Computed values

Calculations on an interstitial O2 molecule in amorphous In-Ga oxide (In:Ga = 1:1) (at a site beside a void where it rests at charge 0 as a triplet O2 molecule, with O bonded to no metal, and O bonded to no metal) with DD-PBE0 (remark: a learned potential made the glass; not checked against measurements, and a related check on crystals missed; one site in one model) yield an effective correlation energy U of 0.16 eV.
With RPBE//r²SCAN+rVV10, we obtain for the reaction SiH2Cl2(g) → SiHCl2* + H* (dissociative adsorption) at two bonded surface atoms (bare Ge and bare Ge) on H-covered Si(110) surface, apart from the reacting sites (surface cell area 1.25 nm²) (remark: not checked against measurements) an adsorption energy before reaction (negative if bound) of 0.27 eV and a reaction energy (from the separated reactants to the product) of -0.82 eV.
Calculations on the aqueous equilibrium [Al(H2O)6]³⁺ + P2O7⁴⁻ ⇌ [Al(HP2O7)(OH)(H2O)3]⁻ + 2 H2O (ligand, in any protonation state: pyrophosphate) with ωB97M-V/C-PCM//B3LYP-D4 with no outer waters (remark: the same calculation in ωB97M-V/SMD missed its lab check) yield a log10 of the binding constant at 25 °C of 73.1.
Calculations on a bismuth atom occupying a silicon lattice site in beta-Si3N4 (total magnetic moment 0 μB for q = +1 and 1 μB for q = 0) with r2SCAN (remark: one charge is never the lowest (negative U); this method missed its lab check) yield a transition level above valence band (+1/0) of 1.44 eV and a transition level below conduction band (+1/0) of 3.55 eV.
With ωB97M-V//r²SCAN+rVV10, we obtain for the reaction O-H* + SiPh(OMe)3 → O-Si(OMe)3* + C6H6 (first ligand exchange) on amorphous SiO2 surface bearing 4.1 OH groups per nm² (surface cell area 1.45 nm²) (remark: not checked against measurements; one patch of a glass that a learned potential made) an adsorption energy before reaction (negative if bound) of -1.53 eV, a reaction energy (from the separated reactants to the separated products) of -2.02 eV, a reaction energy (from the separated reactants to the separated products, at the best site found) of -2.09 eV, a reaction energy (from the separated reactants to the adsorbed products, before desorption) of -2.30 eV and a desorption energy of the gaseous product of 0.29 eV.
Calculations on gaseous Ni(CO)2(PMe3) (name: dicarbonyl(trimethylphosphine)nickel) with ωB97M-V//ωB97X-D3(BJ) yield a change in the cation's energy on relaxing from the neutral's geometry of -0.67 eV and a change in the anion's energy on relaxing from the neutral's geometry of -0.14 eV.
Calculations on an O atom (bonded to 1 Ga and 3 Zn; 2.98 Å from the defect) at interstitial H (charge -1; as H on metal; nearest metals Ga at 1.6 Å, In at 2.2 Å, Zn at 2.5 Å, In at 3.4 Å and Ga at 3.5 Å) in a-InGaZnO (In:Ga:Zn = 1:1:4) with HSE06 on r²SCAN geometries (remark: such values missed their lab check; a learned potential made the glass; usually not the lowest form at this charge; includes a lasting rearrangement of the glass) yield a quadrupole coupling C_Q of ¹⁷O of 2.55 MHz.
Calculations on gaseous TaOCl (name: chlorooxotantalum) with ωB97X-D3(BJ) (remark: a ground state's spin is unsure; lacks the spin-orbit correction) yield a zero-point energy of 0.100 eV.
Calculations on the gas-phase protolysis Ir(MeCp)(chd) + HI → Ir(chd)I + MeCpH (MeCpH: 1-methylcyclopentadiene, chd: 1,3-cyclohexadiene) with transition-state theory with Eckart tunneling on ωB97M-V//ωB97X-D3(BJ) (remark: this method missed its lab check on rates) yield a log10 of the reaction probability per collision (100 °C, high-pressure limit) of -16.5, a log10 of the reaction probability per collision (200 °C, high-pressure limit) of -14.0, a log10 of the reaction probability per collision (300 °C, high-pressure limit) of -12.3 and a log10 of the reaction probability per collision (400 °C, high-pressure limit) of -11.2.
Calculations on an O atom (in COS; bonded to C) of reacted COS (inserted into a surface Si-Si bond) on Si(100)-(2×1) with the dangling bond of every dimer atom saturated by one H (adsorbed at an areal density of 0.85/nm²) with r²SCAN on r²SCAN+rVV10 geometries (remark: other products may be lower; less sure, as electrons probably drifted into a level that the hole pulls down) yield a Bader charge of O (with the core hole, counting its charge) of -0.69 e and an adsorbate's gain of Bader electrons with the core hole (which overstates the charge transfer) of 0.48.
Calculations on a sulfur atom occupying an oxygen lattice site in monoclinic InGaZnO4 [P2/m] (cation-ordered model, O sublattice site surrounded by 1 Ga + 3 In at 2.15 Å on average, spin moment 1 μB at charge +5 and 0 μB at charge +4, higher-energy local minimum at charge +4) with HISS (remark: it has rearranged away from the named sites; one charge is never the lowest (negative U); an unsure charge correction; this method missed its lab check) yield a transition level above valence band (+5/+4) of 0.76 eV and a transition level below conduction band (+5/+4) of 3.28 eV.
Calculations on an ordered monolayer of the phosphonic acid C11H25O3P (R-PO(OH)2 → RPO3H* + ½ H2, R = undecyl) on clean copper (111) surface (4.55 molecules/nm², 1 per cell) with rev-vdW-DF2 (remark: not checked against measurements) yield a reaction energy per molecule (from the uncoated surface and the gas, negative if favourable) of -2.15 eV, a reaction energy per area (from the uncoated surface and the gas, negative if favourable) of -9.8 eV/nm² and a work function of the uncoated surface of 5.06 eV.
Calculations on CHNH adsorbed on Si-terminated PtSi(011) (axes b < a < c) with rev-vdW-DF2 yield a net Bader charge on the adsorbate of -1.23 e, a work function change on adsorption (one adsorbate per 1.58 nm²) of -0.40 eV and a highest harmonic wavenumber of the adsorbate of 3439 cm-1.
With DD-PBE0 on HSE06 geometries, we obtain for hydrogen at an interstitial site paired with an oxygen-site vacancy in monoclinic HfO2 [P21/c] (charge -2, spin 1/2, on the O site with 4 Hf at a mean 2.20 Å, about C1 symmetry, nucleus: Hf with 1 H at 1.96 Å and 6 O at 2.10 to 2.31 Å, 3.22 Å from the atom with the most spin) (remark: hardly checked against measurements for such a metal; the orbital term is left out, and may be large; the isotropic part lacks core polarization) an isotropic ¹⁷⁷Hf hyperfine coupling a of 11.1 MHz and an axial ¹⁷⁷Hf hyperfine coupling b (A∥ = a + 2b) of 5.61 MHz.
With HSE06, we obtain for an adatom of Pd on free-standing pentagonal monolayer PdS2 (remark: a charge is only barely stable) a most stable charge with Fermi level in mid gap of 0.00 e, a highest stable charge of 1 e and a lowest stable charge of -1 e.
Calculations on the band of the Hf-Cl stretch of Cl bonded to Hf (one mode per cell) at the reacting site after the step HfCl4 → HfCl3* + Cl* on bare Mo(110) (1.1 nm² cell) with PBEsol (remark: such values missed their lab check in r2SCAN+rVV10; the product may have lower forms) yield a harmonic wavenumber of 362 cm-1.
Calculations on Hf0.5Zr0.5O2 (polar orthorhombic Pca2₁) doped with Sr on 3.12% of the cation sublattice and charge-balanced by vacancies on 1.56% of O sites (relaxed lattice parameters and positions (zero stress), one Zr16Hf15SrO63 SQS, no configurational averaging) with PBEsol (remark: not checked against measurements) yield a mean optical permittivity of 5.27.
Calculations on an iridium atom occupying a tantalum lattice site in B-Ta2O5 [C2/c] with r2SCAN yield a Bader charge of the Ir atom (defect charge -2) of 1.66 e.
Calculations on the isolated neutral Ni–W diatomic system (lowest electronic state obtained, classical binary collision, repulsive part of the potential only, nickel on tungsten at rest, incident energy in the lab frame) with scalar-relativistic r²SCAN (remark: not checked against measurements) yield a nuclear stopping cross section (at 132 eV) of 193 eV Å², a nuclear stopping cross section (at 396 eV) of 384 eV Å², a nuclear stopping cross section (at 1319 eV) of 755 eV Å² and a nuclear stopping cross section (at 3958 eV) of 1280 eV Å².
Calculations on the clean C(100)-(2×1) surface of diamond, with symmetric dimers, after uptake of 2.0 F atoms/nm² (surface unit cell of 1.01 nm²) with rev-vdW-DF2//r²SCAN+rVV10 (remark: r2SCAN+rVV10 missed its lab check on level shifts; r2SCAN+rVV10's magnetism here may be an artefact) yield a shift of the vacuum level from the unmodified surface (against the potential deep in the slab) of 0.24 eV.
Calculations on a full inhibitor layer of hexamethyldisilazane (bound by SiMe3(NHSiMe3) + H* → SiC3H9* + SiC3H11N) on a-Al2O3 with an OH site density of 7.2 sites/nm² (grafting density 2.7 molecules/nm², 1.11 nm² simulation cell) with optB88-vdW//r²SCAN+rVV10 (remark: r2SCAN+rVV10 missed its lab check on layers' densities and losses; one patch of a glass that a learned potential made; the slab has a lower form; this layer may not form) yield a mean reaction energy per molecule of -0.95 eV and a reaction energy of putting back the most weakly held molecule of -0.89 eV.
Calculations on TaCl3(a) → TaCl2(a) + Cl(a) on the Si-terminated (10-12) face of TaSi2 with harmonic transition-state theory on RPBE//rev-vdW-DF2 (remark: may be bound too weakly, as this method favours another spin; the saddle is mainly another motion than the bond's breaking) yield a log10 of the backward rate constant in s⁻¹ (300 °C, per site at unit coverages) of 8.4 and a log10 of the reaction probability per collision from the gas (300 °C) of 0.0.
With a collision-limit estimate on ωB97M-V//PBE0-D3(BJ), we obtain for the gas-phase reaction HfCl3(OiPr) → HfCl3 + OiPr (remark: not checked against measurements) a log10 of an upper bound on the high-pressure rate constant in s⁻¹ (200 °C) of -38.8, a log10 of an upper bound on the high-pressure rate constant in s⁻¹ (300 °C) of -28.8 and a log10 of an upper bound on the high-pressure rate constant in s⁻¹ (400 °C) of -21.8.
Calculations on a Zn atom (bonded to 4 O; 2.66 Å from the defect) at interstitial H (charge +1; as a hydroxyl; nearest metals Zn at 2.3 Å, Zn at 2.4 Å, Zn at 2.5 Å, Zn at 2.6 Å and Zn at 2.7 Å) in In-Zn-O in the amorphous phase (In:Zn at. ratio 1:3) with r2SCAN (remark: not checked against measurements; a learned potential made the glass; without the cell's charged background, about 0.2 eV higher per unit of positive charge; with the core hole its sign may differ) yield an initial-state Zn 1s binding-energy shift (relative to its element's mean in the defect-free film) of -0.31 eV and an initial-state Zn 1s binding-energy shift (relative to the same atom without the defect) of 0.08 eV.